DFT results

In the lab, SiO2 (amorphous) shows an ionisation energy of 9.4 eV. Within r2SCAN+D4, the α-cristobalite SiO2 (001) surface (P43212) (7.0 Å film) is found to have an ionization potential of 8.4 eV.